DFT results

1. Cr2NiS4 (C2/m): r2SCAN+rVV10 density ρ 4.30 g/cm³
2. NiCo2SbO6 (R3): r2SCAN magnetic moment 0.10 μ_B/atom